crystal  space group  case  theory  remark  result
Mg4MnO5  R-3m  -  MS2  -  largest local magnetic moment (spin contribution) 4.482 μB
WGeSi  C2/m  -  MACE-MPA-0 (machine-learned potential)  without LO-TO splitting  highest-frequency Γ mode without LO–TO splitting 366 cm^-1
AlCu  P6₃/mmc  constrained to the SnCu lattice  GGA-PBE  -  (ρλ)_c 7.015 10⁻¹⁶ Ω m²
TaMo3S6Se2  Pm  +2% biaxial strain in the (001) plane  BLYP  -  electronic DOS in a window of about ±0.4 eV centered on the Fermi energy 0.249 states/eV per atom